Calculated properties

| compound | symmetry | functional | remark | atomic volume [Å³/atom] |
|---|---|---|---|---|
| Au₃TaSe₄ | #215 | r²SCAN | doubtful: two programs disagree under PBEsol | 28.1 |